DFT results

Nb1 O6 Pb2 Ru1 [P4/mmm], at 1.5 GPa by SCAN -> electronic density of states near the Fermi level (within about 0.2 eV) 0.166 states/eV per atom, spin polarization near E_F -93.31 %, maximum site-projected spin moment 0.773 μB
monoclinic Ba₂BiTaO₆, +1% biaxial strain in the (001) plane, other dimensions held by GGA-PBEsol -> mean NN distance 2.170 Å, min. Bi–1NN distance 2.355 Å, largest Bi–ligand distance in the first coordination shell 2.361 Å
AgIn [C2/m], +3% biaxial strain in the (001) plane by r²SCAN -> electronic density of states near the Fermi level (within about 0.2 eV) 0.322 states/eV per atom, mean carrier speed at the Fermi energy 12.17 10⁵ m/s, average of the two in-plane principal stresses (tension taken as positive) 2.131 GPa
Co6 Li1 P4 [P6̄m2], -2% biaxial strain in the (11-20) plane by PET-OMAD-S (machine-learned potential) -> strain energy per atom 10.41 meV atom⁻¹, average of the two in-plane principal stresses (tension taken as positive) -7.961 GPa
C5 Si4 Sn1 [R3m], -0.8% uniaxial strain along [0001] by GFN1-xTB (tight binding) -> mean atomic volume 11.6 Å^3/atom
Ni2PbSn2O8 [R-3m] by r²SCAN -> maximum site-projected spin moment 1.700 μB
Ge1 N8 Si5 [Pm], +2% uniaxial strain along [010] by PET-OMAD-S (machine-learned potential) -> strain energy per atom 5.601 meV atom⁻¹, stress along the uniaxial loading direction (positive for tension) 8.274 GPa
Cr1 Ni1 Se2 [P3̄m1], -0.8% uniaxial strain along [1-100] by HSEsol -> net spin moment 0.50 Bohr magnetons per atom
As1 B2 Ga1 N2 [Cm], -1.2% biaxial strain in the (001) plane by optB88-vdW (remark: doubtful: the gap is so narrow that the bands may be crossed or inverted) -> calculated E_g^dir 0.837 eV
Co1 Fe2 Ni3 Pt2 [Pmm2] by PET-OMat-S (machine-learned potential) -> lowest q = 0 optical phonon frequency ν_opt (minus sign if imaginary) 98.10 1/cm
MgZn2Te3 [Cm], +3% uniaxial strain along [100] by PBEsol0 -> calculated band gap E_g 2.66 eV
tungsten(IV) sulfide (WS₂), 2D sheet, -0.8% biaxial strain in its plane by PET-OMat-S (machine-learned potential) -> lowest q = 0 optical phonon frequency ν_opt (minus sign if imaginary) 287.7 1/cm
PbSrZr2O6 [I-42m] by r²SCAN (remark: doubtful) -> harmonic average of the effective mass of holes over crystal directions 1.784 mₑ
palladium (Pd) by GGA-PBE -> electronic density of states near the Fermi level (within about 0.2 eV) 2.261 states/eV per atom, mean carrier speed at the Fermi energy 2.729 10⁵ m/s
Er6Co2In [Immm] by GGA-PBE -> a-axis length 9.329 Å, cell parameter along the b axis 9.507 Å, cell parameter along the c axis 9.902 Å
B1 Ni6 Si2 [P6̄2m], +1.5% shear strain between [1-100] and [11-20] by GGA-PBE -> electronic density of states near the Fermi level (within about 0.2 eV) 0.441 states/eV per atom, strain energy per atom 0.614 meV atom⁻¹, shearing stress (τ) 1.253 GPa